Calculated properties

amorphous In-Zn oxide (In:Zn = 1:2), Zn atom (bonded to 4 O; 3.19 Å from the defect) at interstitial H (charge +1; as a hydroxyl; nearest metals Zn at 2.5 Å, In at 2.5 Å, In at 2.7 Å, In at 2.7 Å and In at 2.8 Å) by HSE06 on r2SCAN geometries (remark: such values missed their lab check; a learned potential made the glass) → quadrupole coupling C_Q of ⁶⁷Zn 36.3 MHz
a-GaZnO (Ga:Zn = 1:5), Zn atom (bonded to 5 O; to 4 O without the defect; 3.55 Å from the defect) at an O vacancy (charge +2; the missing O was bonded to 1 Ga and 3 Zn; nearest metals Zn at 2.3 Å, Zn at 2.4 Å, Ga at 2.7 Å, Zn at 2.7 Å and Zn at 3.2 Å) by LAK on r2SCAN geometries (remark: such values missed their lab check; a learned potential made the glass; the sign means little, as η is near 1) → quadrupole coupling C_Q of ⁶⁷Zn 17.0 MHz
underdense amorphous InGaZnO4 of density 5.24 g/cm³, Zn atom (bonded to 4 O at 1.90 to 2.10 Å), defect-free, melt-quenched sample 6 by r²SCAN (remark: such values missed their lab check; a learned potential made the glass) → quadrupole coupling C_Q of ⁶⁷Zn 22.9 MHz, field-gradient asymmetry η 0.80
a-InGaZnO (In:Ga:Zn = 1:1:2), Zn atom (bonded to 4 O; to 5 O without the defect; 2.54 Å from the defect) at interstitial H (charge -1; as a hydroxyl; nearest metals Zn at 2.5 Å, Zn at 2.5 Å, Zn at 2.6 Å, Ga at 2.7 Å and In at 2.8 Å) by HSE06 on r2SCAN geometries (remark: such values missed their lab check; a learned potential made the glass; metals trap two of the electrons, and in HSE06 such forms are almost never as stable as charge +1; includes a lasting rearrangement of the glass; the sign means little, as η is near 1) → quadrupole coupling C_Q of ⁶⁷Zn -18.9 MHz